DFT results

We ran r2SCAN+rVV10 on a 6-atom manganese cluster supported on the bare (10-10) surface of wurtzite ZnO (lowest-energy isomer identified, without surface reaction) (remark: this method missed its lab check; a larger cell may hold a lower, longer shape; rests on an intact structure that is metastable against reacting with the surface) and found that its E_4 + E_2 − E_N (adsorbed clusters, N the total number of atoms) is 0.08 eV and its E_3 + E_3 − E_N (adsorbed clusters, N the total number of atoms) is 0.47 eV.
When the band of the scissor of NH2 bonded to Ga (2 modes per cell) at the reacting site before the step N-H* + SiMe3(NMe2) → N-SiMe3* + HNMe2 on NH2/H-terminated GaN(10-10) (one NH2 on each surface Ga, one H on each surface N) (cell covering 1.0 square nanometres) is calculated with PBEsol, the ω_harm (intensity-weighted mean) is 1499 cm^-1.